Calculated properties

Q: What does DFT (r2SCAN) give for Mn₂FeGe₃ (Cmmm, No. 65)?
A: The DOS within ~0.2 eV of E_F is 0.388 states/eV per atom, the spin polarisation near the Fermi level is -10.36 %, the Hill-averaged shear modulus G_H is 83.32 GPa, the polycrystalline Young's modulus (Hill) is 203.7 GPa, the largest local magnetic moment (spin contribution) is 2.493 Bohr magnetons and the local orbital moment on the most magnetic species is 0.025 Bohr magnetons.